crystal & symmetry & system & theory & result \\
\hline
trigonal ZnPb2Se3 & No. 164 & same cell size and shape as Pb2CdSe3 & DFT-PBE & average nearest-neighbor distance 2.980 Å; mean Zn-site bond distance (CN = 6) 2.844 Å \\
HfTi3Si4 & Pmmm & +4.5% shear strain between [001] and [100] & DFT-PBEsol & average nearest-neighbor distance 2.569 Å; shortest center-to-vertex distance in the Si coordination polyhedron 2.535 Å; longest Si–X distance (X = first-shell neighbor) 2.895 Å \\
TaCoAl10 & R-3 & -2.4% biaxial strain in the (0001) plane, other dimensions held & DFT-PBEsol & average nearest-neighbor distance 2.656 Å; shortest center-to-vertex distance in the Ta coordination polyhedron 2.748 Å; longest Ta–X distance (X = first-shell neighbor) 2.766 Å \\
trigonal K2GeF6 & - & same cell size and shape as K2IrF6 & DFT (r2SCAN) & average nearest-neighbor distance 2.048 Å; mean Ge-site bond distance (CN = 6) 1.810 Å \\
C15 Zn2Hf & No. 227 & shear strain of +1.5% between the [001] and [110] directions & DFT-PBEsol & average nearest-neighbor distance 2.691 Å; shortest center-to-vertex distance in the Zn coordination polyhedron 2.543 Å; longest Zn–X distance (X = first-shell neighbor) 2.570 Å \\
orthorhombic NbZrTi2Ge2Si6 & No. 21 & ε_biax = +1.6% in the (010) plane, all other strains zero & DFT-PBEsol & average nearest-neighbor distance 2.594 Å; shortest center-to-vertex distance in the Nb coordination polyhedron 2.615 Å; longest Nb–X distance (X = first-shell neighbor) 2.835 Å \\
rhombohedral Sn5Ge6Si3 & No. 160 & ε_biax = -1.5% in the (0001) plane, all other strains zero & DFT-PBEsol & average nearest-neighbor distance 2.492 Å; shortest center-to-vertex distance in the Sn coordination polyhedron 2.551 Å; longest Sn–X distance (X = first-shell neighbor) 2.806 Å \\
hexagonal GeSb4Te7 & - & ε_biax = +1% in the (0001) plane, all other strains zero & rev-vdW-DF2 & average nearest-neighbor distance 3.047 Å; shortest center-to-vertex distance in the Ge coordination polyhedron 3.022 Å; longest Ge–X distance (X = first-shell neighbor) 3.022 Å \\
trigonal Fe8NbHf3 & No. 156 & ε = +1.6% along [0001], all other strain components zero & DFT-PBE & average nearest-neighbor distance 2.586 Å; shortest center-to-vertex distance in the Hf coordination polyhedron 2.858 Å; longest Hf–X distance (X = first-shell neighbor) 3.059 Å \\
TiO2 & P3221 & on the lattice of SnO2 & DFT-PBE & average nearest-neighbor distance 1.816 Å; mean Ti-site bond distance (CN = 4) 1.820 Å \\
monoclinic SnSi2O6 & No. 5 & ε_biax = +2.4% in the (100) plane, all other strains zero & DFT-PBEsol & average nearest-neighbor distance 1.664 Å; shortest center-to-vertex distance in the O coordination polyhedron 1.628 Å; longest O–X distance (X = first-shell neighbor) 1.636 Å \\
VHfS4 & - & two-dimensional crystal, isotropic in-plane strain of +2% & DFT-PBEsol & average nearest-neighbor distance 2.420 Å; geometric thickness (center to center of the outermost atoms) 2.906 Å; shortest center-to-vertex distance in the S coordination polyhedron 2.399 Å; longest S–X distance (X = first-shell neighbor) 2.525 Å \\
monoclinic GePSe3 & No. 12 & same cell size and shape as SnPSe3 & rev-vdW-DF2 & average nearest-neighbor distance 2.375 Å; mean Ge-site bond distance (CN = 6) 2.949 Å \\
cubic TiBaO3 & - & ε = +2% along [001], all other strain components zero & DFT-PBE & average nearest-neighbor distance 2.188 Å; shortest center-to-vertex distance in the O coordination polyhedron 2.014 Å; longest O–X distance (X = first-shell neighbor) 2.054 Å \\
monoclinic TiGe2O6 & No. 5 & ε_biax = +2.25% in the (001) plane, all other strains zero & DFT-PBEsol & average nearest-neighbor distance 1.754 Å; shortest center-to-vertex distance in the Ti coordination polyhedron 1.804 Å; longest Ti–X distance (X = first-shell neighbor) 1.808 Å \\
Mg2Cd2P2BrCl & C2 & +1.5% uniaxial strain along [010], other dimensions held & DFT-PBE & average nearest-neighbor distance 2.484 Å; shortest center-to-vertex distance in the Cl coordination polyhedron 2.443 Å; longest Cl–X distance (X = first-shell neighbor) 2.443 Å \\